Calculated properties

With LDA on r2SCAN+rVV10 geometries, we obtain for a freestanding (-111)-oriented monoclinic Hf0.5Zr0.5O2 (P21/c) thin film with a thickness of 6 cation layers (Hf and Zr on alternating cation planes, unpassivated surfaces, 2 Nd_Hf and 1 V_O per 44 Å² supercell, dopants in the next-to-outermost cation layer) (remark: the same calculation in r2SCAN+rVV10 missed its lab check; includes a move of the O vacancy to the surface) a segregation energy relative to the film centre, negative if favourable of -0.554 eV per Nd.